CaCdF₄ in P4/mmm, tetragonal / PBE0@PBE / theoretical smallest direct gap 7.124 eV
theta-Al2O3 in C2/m, (100) surface, 11.6 Å film / HSE / theoretical smallest direct gap 6.112 eV; vs experiment: bulk Al2O3 (α, R-3c): band gap 8.8 eV (direct)
MoS₃SeW in Pm, monoclinic, isolated sheet, 2 monolayers / HSE / theoretical smallest direct gap 1.865 eV
GeHSi₃, isolated sheet / HSE06@PBE / theoretical smallest direct gap 1.289 eV